1. rhombohedral CuNi2Si4 (R-3m): DFT-r2SCAN density 5.33 g/cm3, ΔE vs. competing phases 260 meV per atom, cohesive energy 4.61 eV atom⁻¹, DOS at the Fermi level 0.37 per eV per atom
2. tetragonal SnInAgSe4 (I-4): r2SCAN+rVV10 density 5.61 g/cm3, ΔE vs. competing phases 6 meV per atom, cohesive energy 3.34 eV atom⁻¹
3. wurtzite ZnSe (P63mc): r2SCAN+rVV10 density 5.34 g/cm3, ΔE vs. competing phases -490 meV per atom, cohesive energy 3.02 eV atom⁻¹ [experiment: density = 5.26 g/cm³ (wurtzite, 300 K); ZnSe (F-43m): cohesive energy = 2.58 eV per atom (bulk 3D crystal)]
4. orthorhombic Bi3PbNa4 (Pmma): r2SCAN+rVV10 density 6.92 g/cm3, ΔE vs. competing phases 26 meV per atom, cohesive energy 2.25 eV atom⁻¹, DOS at the Fermi level 0.33 per eV per atom
5. monoclinic In2MgCu2S5 (Cm): DFT-r2SCAN density 4.18 g/cm3, ΔE vs. competing phases 23 meV per atom, cohesive energy 3.73 eV atom⁻¹
6. Y4PtCd (F-43m): DFT-r2SCAN density 6.83 g/cm3, ΔE vs. competing phases -13 meV per atom, cohesive energy 4.53 eV atom⁻¹, DOS at the Fermi level 0.85 per eV per atom
7. hexagonal InScO3 (P63cm): DFT-r2SCAN density 5.47 g/cm3, ΔE vs. competing phases 123 meV per atom, cohesive energy 5.72 eV atom⁻¹
8. tetragonal Pd4Mn (I4/m): DFT-r2SCAN density 10.71 g/cm3, ΔE vs. competing phases 9 meV per atom, cohesive energy 4.22 eV atom⁻¹, DOS at the Fermi level 0.97 per eV per atom
9. orthorhombic In2ZnCu2S5 (C2221): DFT-r2SCAN density 4.63 g/cm3, ΔE vs. competing phases 3 meV per atom, cohesive energy 3.59 eV atom⁻¹
10. rhombohedral Au7Ag6 (R-3m): DFT-r2SCAN density 13.92 g/cm3, ΔE vs. competing phases 86 meV per atom, cohesive energy 3.16 eV atom⁻¹, DOS at the Fermi level 0.25 per eV per atom
11. tetradymite Bi2Te2S: r2SCAN+rVV10 density 7.34 g/cm3, ΔE vs. competing phases -11 meV per atom, cohesive energy 2.98 eV atom⁻¹ [experiment: density = 7.332 g/cm³ (tetradymite, natural mineral)]
12. hexagonal In3Pd2Na (P6/mmm): r2SCAN+rVV10 density 7.21 g/cm3, cohesive energy 3.34 eV atom⁻¹, DOS at the Fermi level 0.343 per eV per atom
13. orthorhombic HfP2S6 (Fdd2): r2SCAN+rVV10 density 3.06 g/cm3, ΔE vs. competing phases -19 meV per atom, cohesive energy 4.36 eV atom⁻¹
14. trigonal Zr2Y3N4 (P-3m1): DFT-PBEsol density 6.28 g/cm3, ΔE vs. competing phases 29 meV per atom, DOS at the Fermi level 0.48 per eV per atom
15. rhombohedral AlFe3Tb2 (R-3m): DFT-r2SCAN density 8.16 g/cm3, ΔE vs. competing phases 42 meV per atom, DOS at the Fermi level 0.69 per eV per atom
16. cubic Al2Ta3N (P4132): DFT-r2SCAN density 11.81 g/cm3, ΔE vs. competing phases 2 meV per atom, cohesive energy 6.70 eV atom⁻¹, DOS at the Fermi level 0.26 per eV per atom
17. hexagonal Al3ReY2 (P63/mmc): DFT-r2SCAN density 6.31 g/cm3, ΔE vs. competing phases -8 meV per atom, cohesive energy 4.93 eV atom⁻¹, DOS at the Fermi level 0.39 per eV per atom
18. PbCuF6 (P-1): r2SCAN+U density 5.84 g/cm3, ΔE vs. competing phases -15 meV per atom
19. A15 V3As (Pm-3n): DFT-r2SCAN density 7.26 g/cm3, ΔE vs. competing phases -96 meV per atom, cohesive energy 4.75 eV atom⁻¹, DOS at the Fermi level 0.40 per eV per atom
20. tetragonal Nb4Ta4Ti (I4/mmm): DFT-r2SCAN density 11.77 g/cm3, ΔE vs. competing phases 26 meV per atom, cohesive energy 6.89 eV atom⁻¹, DOS at the Fermi level 1.32 per eV per atom
21. tetragonal Bi4Tb2Li (P-4m2): r2SCAN+rVV10 density 10.00 g/cm3, ΔE vs. competing phases 112 meV per atom, DOS at the Fermi level 0.40 per eV per atom
22. CsCl-type PdCa: DFT-r2SCAN density 5.65 g/cm3, ΔE vs. competing phases 11 meV per atom, cohesive energy 3.75 eV atom⁻¹, DOS at the Fermi level 0.33 per eV per atom
23. VBO4 (C2221): DFT-r2SCAN density 2.53 g/cm3, ΔE vs. competing phases 21 meV per atom, cohesive energy 6.19 eV atom⁻¹
24. Heusler Co2HfSn (Fm-3m): DFT-r2SCAN density 11.45 g/cm3, ΔE vs. competing phases -59 meV per atom, cohesive energy 5.16 eV atom⁻¹, DOS at the Fermi level 0.18 per eV per atom [experiment: density = 11.56 g/cm³ (AlCu2Mn type, X-ray density)]
25. tetragonal CdHg2MgSe4 (I-42m): r2SCAN+rVV10 density 6.32 g/cm3, ΔE vs. competing phases 28 meV per atom, cohesive energy 2.58 eV atom⁻¹
26. Sn7SiO16 (Immm): DFT-r2SCAN density 6.69 g/cm3, ΔE vs. competing phases 71 meV per atom, cohesive energy 4.98 eV atom⁻¹
27. AgGa5S8 (P-42m): DFT-r2SCAN density 3.88 g/cm3, ΔE vs. competing phases 6 meV per atom, cohesive energy 3.66 eV atom⁻¹
28. orthorhombic calcium gadolinium aluminate (CaGdAlO4) (Aem2): DFT-r2SCAN density 6.01 g/cm3, cohesive energy 6.48 eV atom⁻¹
29. tetragonal ZnBaSbF (P4/nmm): r2SCAN+rVV10 density 6.02 g/cm3, ΔE vs. competing phases -27 meV per atom, cohesive energy 3.93 eV atom⁻¹
30. Fe5Co6Al (I4/mmm): DFT-r2SCAN density 8.01 g/cm3, ΔE vs. competing phases -3 meV per atom, cohesive energy 4.88 eV atom⁻¹, DOS at the Fermi level 0.19 per eV per atom
31. rhombohedral Hf7Sr2O16 (R-3): r2SCAN+rVV10 density 8.99 g/cm3, ΔE vs. competing phases 6 meV per atom, cohesive energy 7.65 eV atom⁻¹
32. monoclinic FeTi2Si2 (C2/m): DFT-r2SCAN density 4.94 g/cm3, ΔE vs. competing phases 60 meV per atom, cohesive energy 5.32 eV atom⁻¹, DOS at the Fermi level 0.42 per eV per atom